Simulation summary

Ag2PbO2 (No. 15), under biaxial strain of -1.2% in the (010) plane by DD-PBE0 => calculated smallest direct gap 2.618 eV
Ag2ZnCl4 (I-4) by hybrid DFT (HSE06) => calculated Eg 3.74 eV
YZn2Ga2 (No. 139), under 4.5 GPa pressure by hybrid DFT (HSE06) (remark: without LO-TO splitting) => ω_max(Γ) 279 cm⁻¹
BiAlTe3 (No. 11) by hybrid DFT (HSE06) => mean atomic volume 38.0 Å^3/atom
Ni2GaAl (No. 194) by DFT (PBEsol) => ρ(300 K) 6.7 micro-ohm cm
Ca2InGaN2 (P4mm), at 6 GPa by DFT (PBEsol) => minimum optical phonon frequency ω_min at the Γ point (imaginary modes negative) 116.0 cm⁻¹
Ti2Mo2Se5Te3 (No. 156), under biaxial strain of +3% in the (0001) plane by r2SCAN+rVV10 => lattice strain perpendicular to the (0001) planes -1.571 %
HfPtSi (No. 216), uniaxial [001] strain of -1% by PBE0 => calculated smallest direct gap 3.635 eV
MgCd2S3 (No. 71), shear strain of +1.5% between the [010] and [001] directions by DFT (PBEsol) => minimum optical phonon frequency ω_min at the Γ point (imaginary modes negative) 78.06 cm⁻¹, lattice thermal conductivity at 300 K, averaged over x, y and z 2.862 W m⁻¹ K⁻¹, lattice thermal conductivity (κxx + κyy + κzz)/3 at 300 K with one isotope per element 2.873 W m⁻¹ K⁻¹
SrCdZn (P4/nmm) by PET-OMat-S (machine-learned potential) (remark: doubtful: it relaxed to a cell whose proportions differ from the given one's by over 8%; without LO-TO splitting) => ω_max(Γ) 131 cm⁻¹
CsRb3K2As2 (No. 156) by DFT (PBEsol) => incompressibility 13 GPa
CaPtAs2O8 (No. 12), under biaxial strain of +2% in the (001) plane by DFT (PBEsol) => static dielectric constant κ 11.5